Computed values

Calculations on H migration by the interstitial mechanism in CoSi (P213) (at the highest saddle for diffusion in three dimensions, H next to 1 Co and 2 Si) with DFT-r2SCAN yield a vibrational energy ħω of H in the fixed host (lower of two modes across the path) of 165 meV and a vibrational energy ħω of H in the fixed host (higher of two modes across the path) of 261 meV.